Simulation summary

crystal	space group	theory	volume per atom [Å³/atom]
Mg2PBr	R3m	PBE+D3(BJ)	26.5